When K2Zn3Sn2Sb6 (potassium zinc tin antimonide) [I-4] is calculated with DFT-r2SCAN, the atomic volume is 30.5 Å3/atom.
We ran DFT-r2SCAN on a (110) slab of Ta-Mo compound TaMo [P4/nmm] and found that its surface formation energy is 2.94 J/m^2.